1. 4H-Ag: r2SCAN meta-GGA temperature coefficient of resistivity at 300 K 0.35 % per K, specific electrical resistance at 77 K 0.38 μΩ cm, ρ_wire (8 nm, 300 K, best of three axes) 9.4 μΩ cm, current-weighted carrier mean free path ℓ (300 K) 46 nm, Drude scattering time τ at 300 K 30 fs, Wiedemann–Franz electronic thermal conductivity at 300 K 380 W/m·K
2. yttrium aluminum tungsten oxide YAlWO₆ (P3̄1c), at 600 K: r2SCAN meta-GGA median mean free path Λ of thermal energy carriers 15 nm, median heat-carrier speed 3.1 km/s, median phonon lifetime (heat-carrying modes) 4.2 ps
3. BaTaO2N (P4/mmm), holes: HSE06+SOC maximum power factor per unit relaxation time (PF/τ) for Seebeck magnitudes ≥ 100 μV/K at 300 K 20 ×10¹⁰ W/(m K² s)
4. Ba2Cu(BO3)2 (C2/m), at 600 K: r2SCAN meta-GGA median heat-carrier speed in the most thermally conductive direction 2.5 km/s, median phonon lifetime (heat-carrying modes, κ_max direction) 1.3 ps
5. tungsten nickel phosphide WNiP (P6̄2m): r2SCAN meta-GGA ħω_p 2.9 eV, root-mean-square Fermi velocity 0.21 ×10⁶ m/s, ω_log 19 meV, Allen–Dynes root-mean-square phonon frequency ω2 26 meV, electron-phonon coupling constant λ times mean square phonon energy 610 meV², median phonon energy weighted by α²F(ω)/ω 17 meV
6. Mn2PdO6 (P-31m), at 300 K: r2SCAN+U+rVV10 lattice contribution to the thermal conductivity 99 W/m·K, κL (isotopically pure) 100 W/m·K, lattice thermal conductivity κL for 100 nm grains 41 W/m·K, phonon thermal diffusivity 37 mm²/s, volumetric heat capacity at constant volume 2.68 MJ/(m³ K), specific-heat-weighted anharmonic phonon linewidth in percent of frequency 0.28
7. cubic antiperovskite Ca₃SnO, holes: r2SCAN+SOC (remark: The undoped crystal's own electrons and holes change the coefficient by 10 μV/K or more up to 10¹⁸ per cm³ at 300 K, up to 10¹⁹ at 600 K and up to 10¹⁹ at 900 K, and the second set's often at heavier doping and lower temperature too. Those values hang on the gap, and on giving electrons and holes the same relaxation time. r2SCAN usually makes a gap too narrow. HSE06 gives these bands a gap of 0.23 eV) maximum power factor per unit relaxation time (PF/τ) for Seebeck magnitudes ≥ 100 μV/K at 300 K 2.0 ×10¹⁰ W/(m K² s), maximum power factor per unit relaxation time (PF/τ) for Seebeck magnitudes ≥ 100 μV/K at 600 K 9.2 ×10¹⁰ W/(m K² s), maximum power factor per unit relaxation time (PF/τ) for Seebeck magnitudes ≥ 100 μV/K at 900 K 25 ×10¹⁰ W/(m K² s)
8. La2W2O9 (P-1), at 600 K: r2SCAN meta-GGA cubic anharmonic force as a percentage of the harmonic force at classical thermal displacements 20, percentage of the inverse lifetime of heat-carrying phonons due to four-phonon collisions 17, 100 × κC/(κP + κC) 52